Computed values

[GGA-PBEsol] Cr2CaS4 (P2/m), magnetic moments in a 120° spiral: average nearest-neighbor distance = 2.427 Å
[GGA-PBEsol] GaAlNi3V (Pmm2), in the unit cell of TaNi3AlGa: average nearest-neighbor distance = 2.523 Å, average nearest-neighbor distance at the 12-coordinate V site = 2.651 Å
[r²SCAN] Ga6As3Sb2Bi (C2/m), on the lattice of Sc6As3Sb2Bi: average nearest-neighbor distance = 2.754 Å, average nearest-neighbor distance at the 6-coordinate Ga site = 2.859 Å
[r²SCAN] Hg5SeTe4 (I-4m2), on the lattice of Cd5SeTe4: average nearest-neighbor distance = 2.792 Å, average nearest-neighbor distance at the 4-coordinate Hg site = 2.804 Å
[GGA-PBEsol] CuCoO4 (I41md), in the unit cell of IrCuO4: average nearest-neighbor distance = 1.883 Å, average nearest-neighbor distance at the 6-coordinate Co site = 1.894 Å
[GGA-PBEsol] Rh5Ir5Mn2 (Pmmm), applied [010]–[100] shear of +1.5%: average nearest-neighbor distance = 2.650 Å, shortest bond length from Mn to its first coordination sphere = 2.650 Å, first-shell Mn bond distance (max.) = 2.695 Å
[GGA-PBEsol] In3Au4Y2 (P-3m1), in the unit cell of Y2Ni4In3: average nearest-neighbor distance = 2.751 Å, d_avg (Au site to first-shell neighbours) = 2.879 Å
[GGA-PBEsol] GaScY2N4 (C2/m), in the unit cell of Y2ScInN4: average nearest-neighbor distance = 2.317 Å, average nearest-neighbor distance at the 6-coordinate Ga site = 2.315 Å
[r²SCAN] Cd5ZnHg6Se4Te8 (Fmm2), applied [100]–[010] shear of +2.4%: average nearest-neighbor distance = 2.732 Å, shortest bond length from Hg to its first coordination sphere = 2.708 Å, first-shell Hg bond distance (max.) = 2.837 Å
[HSE] Al5Ga3P7As (R3m), +1.5% equibiaxial strain in (0001), other strain components zero: average nearest-neighbor distance = 2.384 Å, shortest bond length from Ga to its first coordination sphere = 2.382 Å, first-shell Ga bond distance (max.) = 2.403 Å
[r²SCAN] Zn3Pb2STe4 (R3m), in the unit cell of Cd2Zn3STe4: average nearest-neighbor distance = 2.577 Å, average nearest-neighbor distance at the 4-coordinate Pb site = 2.981 Å
[HSE06+D3] GeBiSe3 (R-3), in the unit cell of SiBiSe3: average nearest-neighbor distance = 2.478 Å, average nearest-neighbor distance at the 4-coordinate Ge site = 2.365 Å
[GGA-PBEsol] Cr2TaBC (Pmc21), in the unit cell of TaMo2BC: average nearest-neighbor distance = 2.013 Å, average nearest-neighbor distance at the 6-coordinate Cr site = 2.276 Å
[HSE] Ta2YLaO8 (P2), applied [010]–[001] shear of +3.6%: average nearest-neighbor distance = 1.987 Å, shortest bond length from Y to its first coordination sphere = 2.279 Å, first-shell Y bond distance (max.) = 2.796 Å
[r²SCAN] AgZrGe (P4/nmm), in the unit cell of ZrCuGe: average nearest-neighbor distance = 2.597 Å, average nearest-neighbor distance at the 12-coordinate Ag site = 2.776 Å
[r²SCAN] Hf7Mo (P4/mmm), on the lattice of Ta7Mo: average nearest-neighbor distance = 2.814 Å, d_avg (Hf site to first-shell neighbours) = 2.985 Å
[r²SCAN] InMgCu2Ag2Sc2 (P-4m2), in the unit cell of Sc2Ag2Cu2InGa: average nearest-neighbor distance = 2.781 Å, average nearest-neighbor distance at the 8-coordinate Mg site = 2.770 Å
[GGA-PBEsol] KO3Br (P21/m), in the unit cell of KO3Cl: average nearest-neighbor distance = 1.882 Å, average nearest-neighbor distance at the 3-coordinate Br site = 1.673 Å
[HSE] BiYBa4O8 (Cmmm), in the unit cell of Ba4YSbO8: average nearest-neighbor distance = 2.233 Å, average nearest-neighbor distance at the 6-coordinate Bi site = 2.067 Å
[GGA-PBEsol] V3As2 (P4/m), -4.5% equibiaxial strain in (110), other strain components zero: average nearest-neighbor distance = 2.379 Å, shortest bond length from As to its first coordination sphere = 2.324 Å, first-shell As bond distance (max.) = 2.651 Å
[r2SCAN+D3(BJ)] CH6F6N3As (R-3m), at a pressure of 3 GPa (remark: doubtful: two programs disagree under rVV10): average nearest-neighbor distance = 1.324 Å, shortest bond length from F to its first coordination sphere = 1.734 Å, first-shell F bond distance (max.) = 1.737 Å
[r²SCAN] Rh5Ni3Nb4 (Pm), in the unit cell of Nb4Co5Ni3: average nearest-neighbor distance = 2.395 Å, average nearest-neighbor distance at the 6-coordinate Rh site = 2.422 Å
[r2SCAN+D3(BJ)] TiPtSe2Te2 (P3m1), +3% uniaxial strain along [1-100], other dimensions held: average nearest-neighbor distance = 2.615 Å, shortest bond length from Ti to its first coordination sphere = 2.565 Å, first-shell Ti bond distance (max.) = 2.830 Å
[r²SCAN] InTi4As3 (P63/mmc), +3% equibiaxial strain in (11-20), other strain components zero: average nearest-neighbor distance = 2.622 Å, shortest bond length from In to its first coordination sphere = 3.060 Å, first-shell In bond distance (max.) = 3.084 Å
[r²SCAN] GaFeTi (I4mm), in the unit cell of VFeGa: average nearest-neighbor distance = 2.435 Å, average nearest-neighbor distance at the 13-coordinate Ti site = 2.669 Å
[HSE] VBaO2H (P4/mmm), in the unit cell of SrVO2H: average nearest-neighbor distance = 2.058 Å, average nearest-neighbor distance at the 12-coordinate Ba site = 2.720 Å
[HSE] SrGe5Te6 (C2/m), in the unit cell of SrSn5Te6: average nearest-neighbor distance = 2.862 Å, average nearest-neighbor distance at the 6-coordinate Ge site = 3.199 Å
[r²SCAN] GaNi2Y (P63/mmc), -4.5% equibiaxial strain in (0001), other strain components zero: average nearest-neighbor distance = 2.455 Å, shortest bond length from Ga to its first coordination sphere = 2.342 Å, first-shell Ga bond distance (max.) = 2.342 Å
[r²SCAN] α′-InAg3 (Pm-3m), under uniaxial strain of +2.4% in the [110] direction, other dimensions fixed: average nearest-neighbor distance = 2.961 Å, shortest bond length from Ag to its first coordination sphere = 2.961 Å, first-shell Ag bond distance (max.) = 3.033 Å
[r²SCAN] Al3HfC2N2 (C2/m), in the unit cell of HfMo3C2N2: average nearest-neighbor distance = 2.159 Å, average nearest-neighbor distance at the 6-coordinate Al site = 2.212 Å
[r2SCAN+D3(BJ)] C3H5Br5NNb (Pna21), on the lattice of C3H5Cl5NNb: average nearest-neighbor distance = 1.635 Å, d_avg (Br site to first-shell neighbours) = 2.472 Å
[r²SCAN] CsRbLi2Br4 (Imm2), +3.6% shear strain between [100] and [010]: average nearest-neighbor distance = 2.780 Å, shortest bond length from Li to its first coordination sphere = 2.479 Å, first-shell Li bond distance (max.) = 2.612 Å